Computed values

Formula & Symmetry & Case & Method & Bulk modulus [GPa] & measured \\
\hline
Hf1 N2 O1 Zr1 & Cm, #8 & - & MACE-MPA-0 (machine-learned potential) & 197 & - \\
Ge1 Si1 Sn2 & P$\bar{4}$m2, #115 & - & PBE+D3 & 52 & - \\
C3 N1 Ti4 & Pm$\bar{3}$m, #221 & - & r²SCAN & 274 & - \\
face-centered cubic elemental rhodium & - & - & PBEsol & 298 & bulk modulus 270.4 GPa (measurement temperature between 1 and 300 K) \\
InSc2N3 & I4/mmm & on the lattice of YSc2N3 & PBE & 145 & - \\
N2 P2 Si3 & P2$_{1}$/m, #11 & - & PET-OMat-S (machine-learned potential) & 99 & - \\
Cd4 Mg1 Te5 & R3m, #160 & - & PET-MAD-S 1.6 (machine-learned potential) & 37 & - \\
Ba1 F4 Sr1 & P4/mmm, #123 & - & PET-MAD-S 1.6 (machine-learned potential) & 66 & - \\
Hf1 S1 Se1 & P3m1, #156 & - & PBE+D3(BJ) & 38 & - \\
AlGa2N3 & P-3m1 & - & MACE-MPA-0 (machine-learned potential) & 216 & - \\
Fe2 Ni8 Pd1 Pt1 & P2/m, #10 & - & PET-OMat-S (machine-learned potential) & 171 & - \\
Al3 As2 In3 P4 & Cm, #8 & - & PET-OMAD-S (machine-learned potential) & 68 & - \\